First-principles data

HSEsol run on TaNi6Cu5 in P2/m, (001) surface plane, 18.4 Å thick layer finished: calculated E_g = 0.0 eV
OFR2 run on MgHf3Pd12 in P4/mmm, neutral Hf vacancy (site 2 of 2), 32-atom cell (remark: doubtful) finished: DOS within ~0.4 eV of E_F = 0.658 states/eV per atom
PBEsol run on Sc5Ag4In in P4/mmm, (110) surface plane, 4.8 Å thick layer finished: surface energy σ = 1.3 J/m²
MACE-MPA-0 (machine-learned potential) run on HfRuCo2B in P2/m, Ag substituting for Ru, 1 in 6 finished: substitutional energy = 1.9 eV
HSE06 run on AuCu5Sn6 in R-3, (11-20) surface plane, 3.6 Å thick layer finished: work function φ = 4.4 eV
TM run on Sc3Si5 in P31m, neutral Sc interstitial, 24-atom cell, Sc-rich (remark: doubtful: it includes the strain energy of another functional's geometry) finished: formation energy E_f = 1.5 eV
HLE16 run on La2LuScO6 in P-6m2, Zr substituting for Lu, 1 in 4 finished: calculated widest DOS gap near the Fermi level E_F = 3.076 eV, calculated energy gap between occupied and unoccupied states = 0.000 eV
r2SCAN run on Cd2P2O7 in P-1, neutral P vacancy (site 2 of 2), 44-atom cell finished: total spin magnetic moment of the cell = 3 μB, largest atomic spin magnetic moment = 0.894 μB
PBEsol run on Y8Sb3Te4S in R-3m, Si substituting for Sb, 1 in 6 finished: substitutional energy = 0.4 eV
PBEsol run on Sr2Cu4GeP3 in P-4m2, point defect Ge_{i}^{0}, vs. pure elements, 40 atoms/cell finished: formation energy E_f = 3.3 eV
MACE-MPA-0 (machine-learned potential) run on marcasite-type ruthenium dinitride, point defect B_{N}, on 1 of 16 sublattice sites finished: substitutional energy = -0.5 eV
HSE06 run on LaCoGe2 in Cmcm (remark: doubtful: it includes the strain energy of another functional's geometry) finished: E_form = -0.6 eV per atom
SevenNet-0 (machine-learned potential) run on FeCuPt3Pd4 in Fmm2 finished: cell volume per atom = 15 Å³ per atom
HISS+SOC run on Ga4AlP3As2 in R3m, (11-20) surface, 7.8 Å film finished: E_vac − E_CBM = 3.9 eV
rev-vdW-DF2 run on Ag2CuSbSe4 in I-42m, (100) surface, 14.3 Å film finished: calculated E_g = 0.0 eV
HSE06 run on ThNiAl in P-62m finished: calculated E_g = 0.0 eV
r2SCAN run on half-Heusler ZrRuSb, point defect Ge_{Sb}, on 1 of 8 sublattice sites finished: unit-cell parameter a = 6.292 angstrom, ⟨d_NN⟩ (dopant site, 4-fold coordination) = 2.696 angstrom, ΔV_atom/V_atom = -1.049 %
r2SCAN run on Mg2HgZnS4 in I-42m finished: calculated widest DOS gap near the Fermi level E_F = 2.185 eV, calculated energy gap between occupied and unoccupied states = 2.185 eV
SevenNet-l3i5+D3(BJ) (machine-learned potential) run on Sb2SnTeSe4 in P1 finished: modulus of rigidity (Hill average) = 5.05 GPa, Young's modulus (Voigt–Reuss–Hill average) = 13.18 GPa, frequency of the highest optical mode at Γ in the computed cell = 222.1 cm-1, Poisson's ratio (Hill) = 0.305, polycrystalline longitudinal sound velocity = 1.848 km/s, transverse elastic wave velocity in the polycrystal = 0.978 km/s
PBEsol run on CaScPt2Al in I-4m2, (100) surface plane, 8.3 Å thick layer finished: surface energy σ = 1.2 J/m²
HSE06 run on La4YSn3 in I4/mcm, (101) surface, 8.3 Å film finished: calculated E_g = 0.0 eV
PBEsol run on BaNiSnGe2 in I4mm, (100) surface plane, 4.6 Å thick layer finished: work function φ = 3.5 eV
HISS run on Zr4ZnN3 in P6_3/mmc, point defect Zn_{i}^{0}, 48-site supercell finished: DOS within ~0.4 eV of E_F = 0.226 states/eV per atom
r2SCAN+rVV10 run on Mn2GeBr6 in C2/m, nanosheet, 1L finished: E_vac − E_CBM = 3.7 eV